DFT results

| formula | symmetry | method | remark | mean electron mass [m_e] |
|---|---|---|---|---|
| Ba5Te3SSe | Cm | PBEsol | doubtful | 0.38 |
| GeSi3C3Sn | Cm | HSE06 | - | 0.22 |